Computed values

clean Ir(111) single-crystal surface, ordered monolayer of the carboxylic acid C8H8O2 (R-COOH → RCOO* + ½ H2, R = benzyl) / optB88-vdW on rev-vdW-DF2 geometries (remark: not checked against measurements; a thicker slab probably binds a little more strongly; a small difference, which magnifies errors) / reaction energy per added molecule (on going from 3.93 to 4.49 per nm², negative if favourable) 0.1 eV / reaction energy per added molecule (on going from 4.49 to 5.24 per nm², negative if favourable) -0.3 eV
amorphous In-Ga-Zn oxide (In:Ga:Zn = 1:3:2), O atom (bonded to 2 Ga and 2 Zn; 3.33 Å from the defect) at an O vacancy (charge 0; the missing O was bonded to 2 Ga and 2 Zn; nearest metals Zn at 1.5 Å, Ga at 1.5 Å, Zn at 2.3 Å, Ga at 2.3 Å and Ga at 3.5 Å) / r²SCAN (remark: such values missed their lab check; a learned potential made the glass) / quadrupole coupling C_Q of ¹⁷O 2.29 MHz / field-gradient asymmetry η 0.84
tantalum substituted on the hafnium site at the 180° domain wall on (100) in ferroelectric Pca2_1 HfO<sub>2</sub>, with the tetragonal pattern reversed and the polar layers in register, charge +1, defect at (0, 0, 0) of the non-polar parent's cell, one defect per 51 Å² of wall, wall moving with oxygen crossing the cation plane / PBEsol on r2SCAN+rVV10 geometries (remark: not checked against measurements; a well on the path isn't counted; uncorrected for its images' field, which can attract the wall) / barrier for the wall to step through the defect (easier direction) 0.136 eV / barrier for the wall to step through the defect (harder direction) 0.214 eV / highest overall climb for the wall to pass the defect (easier direction) 0.178 eV / highest overall climb for the wall to pass the defect (harder direction) 0.214 eV
an As dangling bond (backed by two Ga and one As) near the interface of Al2O3 on As-terminated GaAs(001), 1.6 Å into the GaAs from interface 2, the lower As-terminated (001) face of GaAs against Al2O3, total charge 0, reaction: among the atoms of As-H + HF, a step that breaks As-H, As-H, Ga-As and Al-F and forms As-As, As-H, Ga-H, Al-F, O-Al and Al-F / r2SCAN+rVV10 (remark: one path at one site in one model; an end point may not be fully relaxed; the path dips below its start; not checked against measurements) / energy of the initial state relative to the neutral passivated site alone and HF in the gas -1.93 eV
a-SiO<sub>2</sub> at a surface coverage of 4.1 OH/nm², reaction O-H* + O-As(NMe2)2* → (O)2As(NMe2)* + HNMe2 (later ligand exchange; following O-H* + As(NMe2)3 → O-As(NMe2)2* + HNMe2; the grafted As is bonded to one O of the surface), 1.45 nm² cell / r2SCAN+rVV10 (remark: one patch of a glass that a learned potential made) / change in the cell's outward dipole (after the step, with any gaseous product gone, from the surface before the step) -0.21 e Å
clean Cu(110) single-crystal surface, ordered monolayer of the amine C6H7N (R-NH2 → RNH2*, R = phenyl), 3.72 molecules per nm², 1 per cell / r2SCAN+rVV10 on rev-vdW-DF2 geometries (remark: this kind of calculation missed its lab check; such changes were mostly too negative; a thicker slab binds a little more weakly) / change in work function on coating -1.63 eV
rutile MgF<sub>2</sub> in P4<sub>2</sub>/mnm, tetragonal, Br incorporated on the F sublattice / DD-RSH-CAM (remark: a charge may not be stable; the host's gap may be too wide) / transition level above valence band (+2/+1) 5.18 eV / transition level below conduction band (+2/+1) 9.04 eV / transition level above valence band (+1/0) 5.41 eV / transition level below conduction band (+1/0) 8.80 eV
(-111) facet of HfF<sub>4</sub>, reaction Hf(C2H5)2* + F* + C2H6(g) → Hf(C2H5)3* + HF(g) at a top Hf atom (originally bonded to 6 F), 1.78 nm² cell / HSE06-D3(BJ)//r2SCAN+rVV10 (remark: not checked against measurements) / reaction energy of the ligand's uptake 3.04 eV
interstitial Cl in non-crystalline InGaZnO<sub>4</sub>, mean over sites / r2SCAN + transition-state theory (remark: a learned potential made the glass; not checked against measurements; a lower hop is often missed; one hop doesn't show how mobile it is) / log10 of the lowest-barrier hop's rate per second (charge -1, Cl moves to another place, at 100 °C) -3.5 / log10 of the lowest-barrier hop's rate per second (charge -1, Cl moves to another place, at 250 °C) 1.2 / log10 of the lowest-barrier hop's rate per second (charge -1, Cl moves to another place, at 400 °C) 3.7
clean Ag(111) single-crystal surface, ordered monolayer of the sulfonic acid C6H6O3S (R-SO3H → RSO3* + ½ H2, R = phenyl), 4.63 molecules per nm², 2 per cell / rev-vdW-DF2 (remark: this kind of calculation missed its lab check) / monolayer thickness (from the uncoated surface's top atom to the molecules', not counting H) 7.2 Å
zircon-type HfSiO<sub>4</sub>, complex formed by N incorporated on the O sublattice and a Si-on-Hf antisite defect, charge 0, spin 1/2, about Cs symmetry, nucleus: Si with 5 O at 1.80 to 2.00 Å, 1 N at 1.93 Å and 1 Si at 2.61 Å, part of the defect, 1.93 Å from the atom with the most spin / DD-PBE0 on HSE06 geometries / net spin on the atom (in its Voronoi cell) -0.013 electrons
amorphous In-Ga-Zn-O (In:Ga:Zn = 1:4:1), Ga atom (bonded to 5 O; 3.82 Å from the defect) at an O vacancy (charge +2; the missing O was bonded to 1 Ga and 2 Zn; nearest metals Ga at 2.2 Å, Zn at 2.4 Å, Zn at 2.6 Å, Ga at 3.2 Å and Ga at 3.5 Å) / LAK on r2SCAN geometries (remark: such values missed their lab check; a learned potential made the glass; includes a lasting rearrangement of the glass) / quadrupole coupling C_Q of ⁷¹Ga 19.3 MHz